First-principles data

Co₁₂Zr₂P₇ [P6̄, #174], Sc_{Zr} defect (18-fold site), 1 of 4 replaced | HSE06 (remark: doubtful: it includes the strain energy of another functional's geometry) | ΔE_sub 0.2 eV
ScNi6Ge4 [P-6m2], Si substituting for Ge (9-fold site), 1 in 12 | GGA-PBEsol | ΔE_sub -0.9 eV
GaPd₂La [R3̄m, #166], Al_{Ga} defect, 1 of 8 replaced | r2SCAN+SOC (remark: doubtful: it includes the strain energy of another functional's geometry) | ΔE_sub -0.2 eV
Nb2C [P-3m1], Sb substituting for Nb, 1 in 18 | rev-vdW-DF2 (remark: doubtful: it includes the strain energy of another functional's geometry) | ΔE_sub 3.1 eV
wadsleyite (Mg2SiO4) [Imma], B substituting for Si, 1 in 4 | HSE06 | ΔE_sub 4.8 eV
Cu₄IrHf [F4̄3m, #216], Sc_{Hf} defect, 1 of 4 replaced | BEEF-vdW | ΔE_sub 0.2 eV
Rb2CaCdF6 [Fm-3m], In substituting for Cd, 1 in 4 | HSE06 (remark: doubtful: it includes the strain energy of another functional's geometry) | ΔE_sub 1.2 eV
beta-Sr2SiO4 [P21/c], S substituting for O (site 3 of 4), 1 in 16 | SevenNet-l3i5 (machine-learned potential) | ΔE_sub 3.5 eV
Sc3InN4 [Pmmn], Sn substituting for Sc (site 2 of 3), 1 in 12 | PET-OMat-S (machine-learned potential) | ΔE_sub 4.8 eV
Na2UTeO7 [Ama2], Ca substituting for Na (8-fold site), 1 in 8 | GGA-PBEsol | ΔE_sub -2.6 eV
MoPt2-type Pt₂W, Pb_{W} defect, 1 of 9 replaced | GGA-PBEsol | ΔE_sub 2.3 eV
Ni₂Zr₂Si₃ [P2₁/m, #11], Ti_{Zr} defect (9-fold site), 1 of 8 replaced | PET-OMat-S (machine-learned potential) | ΔE_sub 1.0 eV
ordered Hf₀.₅Zr₀.₅Cr₂ [F4̄3m, #216], Sc_{Hf} defect, 1 of 4 replaced | PET-MAD-S 1.6 (machine-learned potential) | ΔE_sub 0.4 eV
LaTiNbO6 [C2], N substituting for O (site 2 of 6), 1 in 24 | r2SCAN+D3(BJ)-ATM (remark: doubtful: it includes the strain energy of another functional's geometry) | ΔE_sub 5.6 eV
Al₂Nb₃C [P4₁32, #213], F_{C} defect, 1 of 4 replaced | MS1 | ΔE_sub -0.3 eV
Hf2SnS4Se2 [P3m1], As substituting for S (site 4 of 4), 1 in 16 | SevenNet-l3i5 (machine-learned potential) (remark: doubtful: it includes the strain energy of another functional's geometry) | ΔE_sub 2.3 eV
Zn₄CsP₃ [P4/mmm, #123], Ba_{Cs} defect, 1 of 4 replaced | SevenNet-l3i5 (machine-learned potential) | ΔE_sub -1.1 eV
stannite Cu2ZnSiTe4 [I-42m], Sn substituting for Si, 1 in 4 | vdW-DF3-opt1 (remark: doubtful: it includes the strain energy of another functional's geometry) | ΔE_sub -0.2 eV
rutile GeO2 [P42/mnm], Au substituting for Ge, 1 in 8 | PET-OMat-S (machine-learned potential) | ΔE_sub 6.2 eV
GaCu₂AuTe₄ [I4̄2m, #121], Cd_{Ga} defect, 1 of 4 replaced | HSE06 | ΔE_sub 0.7 eV
Ba2MgGa4Al3 [C222], Ge substituting for Ga (site 3 of 3), 1 in 12 | GGA-PBEsol | ΔE_sub -0.3 eV
Au₃Ni₂Ti₃ [P6̄2m, #189], Pt_{Au} defect, 1 of 9 replaced | r2SCAN+rVV10 | ΔE_sub -0.9 eV
Rh₅Y₂P₂ [P4/mmm, #123], Te_{P} defect, 1 of 8 replaced | mBEEF (remark: doubtful: it includes the strain energy of another functional's geometry) | ΔE_sub 1.8 eV
Al₃Ti₄ [Cmmm, #65], Zn_{Al} defect, 1 of 12 replaced | TM (remark: doubtful: it includes the strain energy of another functional's geometry) | ΔE_sub 0.3 eV
SrAuSi [P-3m1], Ba substituting for Sr, 1 in 18 | r²SCAN | ΔE_sub 0.2 eV
Mo₂NbSi₆ [C222, #21], Hf_{Mo} defect, 1 of 8 replaced | GAM (remark: doubtful: it includes the strain energy of another functional's geometry) | ΔE_sub 1.1 eV
W₃TaS₂Se₆ [P3m1, #156], Bi_{S} defect (site 2 of 2), 1 of 6 replaced | HSE06+D3(BJ) (remark: doubtful: it includes the strain energy of another functional's geometry) | ΔE_sub 3.1 eV
MgSc5 [P-6m2], Mn substituting for Sc (site 1 of 3), 1 in 20 | PET-OMat-S (machine-learned potential) | ΔE_sub 0.5 eV
ordered Sr₀.₅Ca₀.₅Si₂ [P3̄m1, #164], Sc_{Ca} defect, 1 of 4 replaced | LAK | ΔE_sub 0.6 eV
C15 Cr₂Ta, Zr_{Cr} defect, 1 of 16 replaced | MACE-MPA-0 (machine-learned potential) | ΔE_sub 2.2 eV
Ni₄PtMo [F4̄3m, #216], Co_{Ni} defect, 1 of 16 replaced | LDA (remark: doubtful: it includes the strain energy of another functional's geometry) | ΔE_sub 0.0 eV
GaCd₂AgSe₄ [Pm, #6], Al_{Ga} defect, 1 of 4 replaced | HSE06 (remark: doubtful: it includes the strain energy of another functional's geometry) | ΔE_sub -0.7 eV